DFT results

1. gas-phase dissociative ionization e⁻ + GeMe3(iPr) → GeMe3 + iPr⁺ + 2 e⁻: ωB97M-V//ωB97X-D3(BJ) (remark: not checked against measurements) minimum energy thermochemically required for the reaction at 0 K 10.38 eV
2. gas-phase dissociative ionization e⁻ + LaCl2(NEtMe) → LaCl(NEtMe) + Cl⁺ + 2 e⁻: r2SCAN-D4//ωB97X-D3(BJ) (remark: not checked against measurements) minimum energy thermochemically required for the reaction at 0 K 18.39 eV